Simulation summary

the reaction NbF5* + SiCl3* → NbF4* + SiCl3F* on Si-terminated NbSi2(10-12) was studied in harmonic transition-state theory on r2SCAN+rVV10//rev-vdW-DF2 (remark: the same calculation in rev-vdW-DF2 missed its lab check on barriers; further bonds break past the saddle), where its lg(kf/s⁻¹) at 200 °C, site-normalised, unit coverages equals 6.5, its lg(kf/s⁻¹) at 300 °C, site-normalised, unit coverages equals 7.7, its lg(kf/s⁻¹) at 400 °C, site-normalised, unit coverages equals 8.5 and its log10 of the site-normalized backward rate constant in s⁻¹ at unit coverages, 300 °C equals 4.8.
A Zr vacancy (V_{Zr}) in monoclinic ZrO2 [P2_1/c] (charge -3, spin 1/2, about C1 symmetry, nucleus: Zr with 7 O at 2.06 to 2.28 Å, 4.08 Å from the atom with the most spin) was studied in r2SCAN on HSE06 geometries (remark: this charge is never the stable one; the isotropic part is numerically unsure by about 3 MHz; the isotropic part lacks core polarization; in a test radical the isotropic part was over 25% off the all-electron value), where its isotropic hyperfine parameter a for zirconium-91 equals -10.3 MHz.
Within r2SCAN, a N interstitial defect (N_{i}) in monoclinic HfO2 [P2_1/c] (most stable geometry for each charge state) (remark: the supercell may bias an open shell's anisotropy; not checked against measurements) is found to have a ∂E^f/∂ε_biax, (001) plane, tensile ε > 0, q = +2, EF = VBM of -106 meV/% and a strain coefficient of the formation energy for uniaxial stress along [100], tension positive, charge state q = +2, EF = VBM of 9 meV/%.
the dissociation of adsorbed CCCHCHCHCHCHO into adsorbed CCCHCHCHCHCO and H on Cu(111) was studied in r2SCAN+rVV10//rev-vdW-DF2 (remark: not checked against measurements), where its reaction energy E_rxn, non-interacting separate adsorbates equals 0.84 eV.
Within harmonic transition-state theory on optB88-vdW//rev-vdW-DF2, N2H4* dissociation to 2 NH2* on Mo(110) pre-covered with 10.7 F atoms/nm² (surface cell area 1.12 nm²) (remark: the same calculation in rev-vdW-DF2 missed its lab check on clean surfaces' barriers; the layer has a lower arrangement that the search missed) is found to have a log10(kf/s⁻¹) at 200 °C of 7.2, a log10(kf/s⁻¹) at 300 °C of 8.3, a log10(kf/s⁻¹) at 400 °C of 9.1 and a log10 of the site-normalized backward rate constant in s⁻¹ at unit coverages, 300 °C of -11.0.
Within harmonic transition-state theory on rev-vdW-DF2, the Ti(C6H6)(NH3)* fragmentation step giving Ti(NH3)* + C6H6* on a TiN(100) slab with an N/Ti mixed termination (remark: this method missed its lab check on barriers) is found to have a log10(kf/s⁻¹) at 200 °C of -3.3, a log10(kf/s⁻¹) at 300 °C of -0.1, a log10(kf/s⁻¹) at 400 °C of 2.2 and a log10 of the site-normalized backward rate constant in s⁻¹ at unit coverages, 300 °C of 11.9.
the reaction Al(acac)(CH3)* → Al(CH3)* + acac* on Rh(111) (acac: acetylacetonate) was studied in optB88-vdW//rev-vdW-DF2 (remark: the same calculation in rev-vdW-DF2 missed its lab check), where its forward activation barrier from the adsorbed reactant equals 1.32 eV.
Within HSE06 at r2SCAN's lattice, a C interstitial defect (C_{i}) in beta-Si3N4 (q = +1, point group C1) is found to have a length of the shortest C–N bond at the defect center of 1.361 Å.
Within harmonic transition-state theory on r2SCAN+rVV10//rev-vdW-DF2, iodine transfer from adsorbed SiI3 to the Si-terminated TiSi(210) surface (b < c < a setting) to form adsorbed SiI2 (remark: the same calculation in rev-vdW-DF2 missed its lab check on barriers; an adsorbate has partly split; further bonds break past the saddle) is found to have a log10(kf/s⁻¹) at 200 °C of 11.8, a log10(kf/s⁻¹) at 300 °C of 11.9 and a log10(kf/s⁻¹) at 400 °C of 11.9.
Within DD-RSH-CAM, Mo on Nb's site in ferroelectric LiNbO3 [R3c] (remark: a charge may not be stable) is found to have a no-phonon line energy for hole trapping by the defect in charge state 0 of 4.04 eV, a relaxation energy for hole capture in charge state 0 of 1.24 eV, an average phonon energy for hole capture in charge state 0 of 85 meV, a lower bound on the Huang–Rhys factor S for hole capture in charge state 0 of 14.6, a classical NMP hole-capture barrier (initial charge state 0) of 1.57 eV and a peak emission energy Eem for hole capture at charge 0 (if radiative) of 2.80 eV.
the gas-phase reaction AsH2(NEtMe) → AsH2 + NEtMe was studied in PBE0-D3(BJ), where its interatomic distance from arsenic to the nitrogen atom of the leaving ligand in the reactant equals 1.846 Å, its Wiberg-Mayer bond order to the leaving group (total) equals 0.93, its relaxed bond stiffness (inverse compliance) of the bond being cleaved equals 293 N/m, its q_Bader(leaving ligand) in the reactant equals -0.46 e and its De to unrelaxed fragments equals 239 kJ/mol.
the reaction SiI3N(C(CH3)(NCH3))(CH3)* → Me-amd* + SiI3* on Si-terminated CoSi2(111) (Me-amd: N,N'-dimethylacetamidinate) was studied in r2SCAN+rVV10//rev-vdW-DF2 (remark: not checked against measurements; a lower, chelated state may have been missed), where its reaction energy E_rxn, non-interacting separate adsorbates equals -1.84 eV.
Within r2SCAN, a Zn atom (bonded to 4 O; 2.39 Å from the defect) at interstitial H (charge -1; as a hydroxyl; nearest metals Zn at 2.4 Å, Zn at 2.6 Å, In at 2.8 Å, Zn at 3.2 Å and In at 3.3 Å) in low-density amorphous InGaZnO4 (5.53 g/cm³) (remark: such values missed their lab check; a learned potential made the glass; metals trap two of the electrons, and in HSE06 such forms are almost never as stable as charge +1) is found to have a ⁶⁷Zn NMR quadrupolar coupling parameter C_Q of 12.4 MHz and an electric-field-gradient (EFG) asymmetry η of 0.73.
Within LDA on r2SCAN+rVV10 geometries, a free-standing (101) slab of tetragonal (P42/nmc) Hf0.5Zr0.5O2 with 6 cation layers (indexed on a 3.6 × 3.6 × 5.2 Å cell, Hf and Zr in alternate planes, bare, doped with 1 Ti for Hf per 45 Å² cell, dopants in the second cation layer) (remark: the same calculation in r2SCAN+rVV10 missed its lab check) is found to have a segregation energy relative to the slab center (negative = favorable) of -0.100 eV per Ti.
Within HSE06, a Si atom (bonded to 4 O at 1.61 to 1.63 Å; 4.9 Å into the amorphous SiO2 from the interface) in a stack of structural model 2 of SiO2 on (001)-oriented Si (remark: one small model of the interface) is found to have an IAO atomic charge of silicon in the electronic ground state of 1.86 e.
2H-MoTe2 (P63/mmc) with a substitutional Nb_Mo density of 4.1×10²⁰ cm⁻³ (3.12% of the Mo sublattice) (layered bulk, ordered array of neutral dopants, undoped r2SCAN+rVV10 cell) was studied in r2SCAN+rVV10 (remark: not checked against measurements; rough, as the carriers share unlike valleys), where its average relative change in lattice parameter for an unconstrained cell equals -0.012 %, its relative c-axis expansion expected on cell optimization equals -0.469 %, its strain normal to the c axis if the cell were allowed to relax equals 0.217 %, its ratio of linear lattice strain to dopant concentration, ε/N equals -0.28 Å³ and its calculated energy gap change attributable purely to doping-induced lattice strain equals -0.030 eV.